Simulation summary

formula, space group, system, method, remark, result
YWPd6, P4/mmm, interstitial C, DFT (r2SCAN), -, C–host binding energy for a single guest atom -1.10 eV; ΔV_rel(C_i) 9.1 Å³; C-induced change in net cell magnetic moment (one atom added) -3.72 μ_B
La9Pt26B10, #107, C interstitial defect, DFT (r2SCAN), -, C–host binding energy for a single guest atom 1.53 eV; ΔV_rel(C_i) 3.6 Å³; C-induced change in net cell magnetic moment (one atom added) 0.00 μ_B
Ni3In2Ge, #191, C interstitial defect, DFT (r2SCAN), -, C–host binding energy for a single guest atom -2.69 eV; ΔV_rel(C_i) 15.1 Å³; C-induced change in net cell magnetic moment (one atom added) -3.95 μ_B
W26C27, #187, interstitial C, DFT (r2SCAN), -, C–host binding energy for a single guest atom -1.21 eV; ΔV_rel(C_i) 2.2 Å³; C-induced change in net cell magnetic moment (one atom added) 0.00 μ_B
Ti4Ni15Sb, #83, C interstitial defect, DFT (r2SCAN), -, C–host binding energy for a single guest atom -1.25 eV; ΔV_rel(C_i) 8.6 Å³; C-induced change in net cell magnetic moment (one atom added) 0.00 μ_B
ZrNi4As2, #136, C interstitial defect, DFT (r2SCAN), -, C–host binding energy for a single guest atom -2.35 eV; ΔV_rel(C_i) 11.9 Å³; C-induced change in net cell magnetic moment (one atom added) -3.56 μ_B
Ni4GeSi, Pmn21, interstitial C, revTPSS, in a cell of 24 atoms, C–host binding energy for a single guest atom -2.58 eV; ΔV_rel(C_i) 8.0 Å³
Ni2GaAl, #225, C interstitial defect, DFT (r2SCAN), -, C–host binding energy for a single guest atom -2.89 eV; ΔV_rel(C_i) 10.4 Å³; C-induced change in net cell magnetic moment (one atom added) 0.00 μ_B
Pd30Zn4As, #38, C interstitial defect, DFT (r2SCAN), -, C–host binding energy for a single guest atom 0.05 eV; ΔV_rel(C_i) 6.7 Å³; C-induced change in net cell magnetic moment (one atom added) -3.28 μ_B
TcPt4, #166, C interstitial defect, DFT (r2SCAN), -, C–host binding energy for a single guest atom -0.51 eV; ΔV_rel(C_i) 7.5 Å³; C-induced change in net cell magnetic moment (one atom added) 0.00 μ_B
Ni2SnGe, #59, C interstitial defect, DFT (r2SCAN), -, C–host binding energy for a single guest atom -2.78 eV; ΔV_rel(C_i) 1.7 Å³; C-induced change in net cell magnetic moment (one atom added) 0.00 μ_B
La7Ni16, #121, C interstitial defect, DFT (PBEsol), -, C–host binding energy for a single guest atom 0.14 eV; ΔV_rel(C_i) 13.6 Å³; C-induced change in net cell magnetic moment (one atom added) 0.00 μ_B